Simulation summary

With r2SCAN, we obtain for Li2Cu3SbO8 in R-3 an electron band mass of 2.80 m_e.
With r2SCAN, we obtain for Y4PtAg3 in Pmm2 a K0 of 76 GPa.
Calculations on In2TeSe4 in I4/m with r²SCAN+rVV10 shifted to the HSE06 gap yield a long-wavelength index of refraction of 3.06, a high-frequency dielectric constant ε∞ of 9.39, a n at 589 nm of 3.72, a long-wavelength birefringence of 0.570, a birefringence at 589 nm of 1.069 and a threshold energy for direct absorption of 1 per micrometer of 2.21 eV.
Calculations on InVBr4 in C2/m with r²SCAN+U+rVV10 yield a principal EFG component Vzz at the In site of -3.91 ×10²¹ V/m², an asymmetry parameter η of the In EFG tensor of 0.49, a size of the In NMR quadrupolar coupling CQ of 72.9 MHz, an In NQR frequency ν_NQR (highest line) of 11.9 MHz, a principal EFG component Vzz at the V site of 0.48 ×10²¹ V/m² and an asymmetry parameter η of the V EFG tensor of 0.91.
Calculations on Ac2NpO6 in Pnnm with r2SCAN yield an E above hull of 0.0 meV atom⁻¹, a cohesive energy per atom of 6.62 eV per atom, a volumetric mass density of 7.22 g cm⁻³ and a SOC-corrected formation energy of -3.488 eV per atom.
Calculations on Ca6S5 in C2/m with r²SCAN+rVV10 yield a theoretical smallest valence-to-conduction band separation at the same k-point of 0.54 eV.
Calculations on C4H16Mn2N2O14P2 in P21/c with r²SCAN+U+rVV10 yield an electron band mass of 10.00 m_e.
With r²SCAN+rVV10, we obtain for LiNb6Cl19 in Pmma an effective electron mass in the c direction of 8.7 m_e, an a-axis electron effective mass of 10 m_e and an electron m* (∥ b) of 15 m_e.
With r²SCAN+U shifted to the HSE06 gap, we obtain for NaCuNiF6 in P-31c an ordinary refractive index at 589 nm of 1.79 and a n (E ∥ c, λ = 589 nm) of 1.62.
Calculations on MgCuZn3 in Cmcm with r2SCAN yield a real part ε1 of the complex permittivity for 633 nm light of -26 and an imaginary permittivity ε″ at 633 nm of 24.
Calculations on C32H28Cl2CuN4O2 in P-1 with r²SCAN+rVV10 yield an n-type DOS effective mass of 7.9 m_e, a Nc at 300 K of 5.5e+20 cm^-3, a gap to the next-higher conduction band in the same spin channel of 0.00 eV, a spin splitting between the conduction band edges of 0.00 eV, an effective hole mass of 22 m_e and a hole DOS effective mass of 8.7 m_e.
Calculations on La2Pd9Ag in P4/mmm with r2SCAN yield a lightness (L*) of 74, a color coordinate a* of 0.00, a b* (CIELAB color) of -3 and a CIELAB chroma C* of 3.
With r2SCAN, we obtain for Mg2Ag4ZnGa2 in C2/m a Ga 4p orbital occupancy per atom of 2.7 and a centre of gravity of the occupied Ga 4p states with respect to the Fermi energy of -3.61 eV.
With r2SCAN, we obtain for Zr3CoIn in C2/m an elastic stiffness constant C11 of 136 GPa, an elastic stiffness constant C12 of 61.1 GPa, an elastic stiffness constant C13 of 79.8 GPa, an elastic stiffness constant C22 of 154 GPa, an elastic stiffness constant C23 of 96.3 GPa and an elastic stiffness constant C33 of 161 GPa.
Calculations on Zr4Nb2Ga3C3 in C2/c with r2SCAN yield an electronic DOS at the Fermi energy of 0.34 per eV per atom.
With r²SCAN shifted to the HSE06 gap, we obtain for MgSnP2 in I-42d a theoretical E_onset − Eg of 0.10 eV, a threshold energy for direct absorption of 10 per micrometer of 2.80 eV, a direct contribution to the absorption coefficient at 589 nm of 0.18 per μm and a photovoltaic efficiency limit of a 0.5 μm film from direct optical transitions of 18.1 %.
With r²SCAN+rVV10, we obtain for TbNpPo4 in Imm2 a volume per atom of 33.5 Å³ per atom.
Calculations on TlVBr2F in P4/mmm with r²SCAN+U+rVV10 yield an electron band mass of 0.26 m_e.
Calculations on C24H30Dy2O18P6 in P-1 with HSE06 (remark: 4f levels left out) yield a theoretical smallest valence-to-conduction band separation at the same k-point of 5.01 eV.
With r²SCAN+rVV10, we obtain for GeTaTe6 in C2/m an electronic DOS at the Fermi energy of 0.41 per eV per atom.
Calculations on Cs2Pt3USe6 in Fmmm with HSE06 yield a theoretical band gap of 1.76 eV.
With r²SCAN+U, we obtain for CrHfVO6 in P42nm an O 2p orbital occupancy per atom of 4.9 and an occupied O 2p band center relative to the valence band maximum of -3.44 eV.
Calculations on Al2SnTe in I-42d with r²SCAN+rVV10 yield an effective mass of electrons in the (001) plane of 0.47 m_e and an effective electron mass in the c direction of 0.33 m_e.
With r2SCAN, we obtain for Cu2AuGeSe4 in I-42m a free-carrier plasma frequency of 2.68 eV, a Fermi-surface rms average of vF of 3.12 ×10⁵ m/s, an interconnect figure of merit ρλ of 23.3 ×10⁻¹⁶ Ω m², a plasma frequency along the direction where it is lowest of 2.57 eV, a largest intraband plasma frequency of 2.74 eV and a ρ × λ (best axis) of 22.2 ×10⁻¹⁶ Ω m².